Simulation summary

- Co/Cu(111) (single adatom, B step, triangular microfacet): transition-state theory on RPBE with r2SCAN+rVV10's prefactor (remark: the same calculation in r2SCAN+rVV10 missed its lab check on barriers) hopping rate per path along the step edge, at its foot, at 25 °C 1.4e+07 s⁻¹, hopping rate per path along the step edge, at its foot, at 100 °C 1.6e+08 s⁻¹, hopping rate per path along the step edge, at its foot, at 250 °C 2.6e+09 s⁻¹, hopping rate per path along the step edge, at its foot, at 400 °C 1.2e+10 s⁻¹
- Rh/Rh(111), single adatom at a B-type step with alternating Rh and Sn edge atoms: transition-state theory on r2SCAN+rVV10 with PBEsol's prefactor (remark: this method missed its lab check on barriers; the adatom is metastable, as it's lower once it enters or rearranges the surface; the slab's magnetism may be an artefact; the added element's arrangement is assumed) hopping rate per path along the step edge, at its foot, at 25 °C 18 s⁻¹, hopping rate per path along the step edge, at its foot, at 100 °C 3000 s⁻¹, hopping rate per path along the step edge, at its foot, at 250 °C 1e+06 s⁻¹, hopping rate per path along the step edge, at its foot, at 400 °C 2.5e+07 s⁻¹